compound; case; theory; shortest Co–Ru interatomic distance [Å]; shortest Co–Al interatomic distance [Å]; Bader-analysis charge state of the cobalt solute (negative = electrons gained) [e]; GB expansion along the plane normal, referenced to the clean GB [Å]; magnetic moment of the Co impurity [Bohr magnetons]
cobalt occupying aluminum sites at a Σ7 (321)/[-111] symmetrical tilt boundary in RuAl with the CsCl structure; segregant areal density 3.0 nm^-2; r2SCAN; 2.37; 2.79; 0.10; -0.04; 1.99